First-principles data

## Pr2CN2O2 (space group P-3m1), +1.5% uniaxial strain along [11-20]
DFT (PBEsol) results
volume: 15.2 Å³/atom